Calculations on CoNiRhSe₄ (Cm) with PET-OMat-S (machine-learned potential) yield a V/N of 17.2 Å^3/atom. With PBEsol, we obtain for InGaP₂ (P3m1) a V/N of 22.7 Å^3/atom.